| Compound | Space group | Case | Theory | Result |
|---|---|---|---|---|
| Ti3VO8 | Pm | neutral O monovacancy (v(O)) (site 6 of 8), 24-atom cell | LDA | total spin magnetic moment of the cell 4 Bohr magnetons; largest atomic spin magnetic moment 1.284 Bohr magnetons |
| In4GaP2Sb3 | Cm | - | PET-MAD-S 1.6 (machine-learned potential) | Voigt–Reuss–Hill shear modulus 25.56 GPa; polycrystalline Young's modulus (Hill) 65.64 GPa; highest phonon frequency at q = 0 for the cell used in the calculation 315.3 cm^-1; E_mix (ref. In5P2Sb3 and Ga5P2Sb3, both Imm2) 20.18 meV per atom; Poisson's ratio from the Hill-averaged bulk and shear moduli 0.284; empirical Vickers hardness estimate 3.860 GPa |